Simulation summary

orthorhombic tridymite (silica) (C222₁), uniaxial strain ε = -0.5% along [100] by DFT (PBEsol) → computed E_gap 5.51 eV; vs experimental value: unstrained SiO2 (hexagonal, P3121): band gap = 8.9 eV (direct)
δ-Pd₂Al₃ (P3̄m1), (112̄0) biaxial strain, ε = +1.5% by DFT (PBEsol) → computed E_gap 0.00 eV
ordered Sc₀.₅Al₀.₅N (P3m1), uniaxial strain ε = +3.6% along [112̄0] by GW (G₀W₀@PBE) → computed E_gap 3.99 eV
GeSiN₂O (Cc), (001) biaxial strain, ε = -3% by PBE0@PBE → computed E_gap 6.14 eV